Task: estimate the PET-MAD-S 1.6 (machine-learned potential) result for cubic ZrTiTa12W2 (space group Fm-3, no. 202).
Answer: incompressibility 162 GPa

Task: estimate the r²SCAN result for rhombohedral Sc2AsS (11-20) (space group R-3m, no. 166) (9.3 Å thin film).
Answer: work function 3.34 eV

Task: estimate the r²SCAN result for orthorhombic MnNiGe (001) (space group Pnma, no. 62) (7.0 Å thin film).
Answer: magnetic moment 1.28 Bohr magnetons per atom

Q: What does DD-r2SCANH give for Zr substituting for Bi (site 2 of 2) in SrBi2O4 (space group C2/m) (1 in 8) (remark: doubtful)?
A: The calculated width of the largest electronic gap close to E_F is 2.149 eV.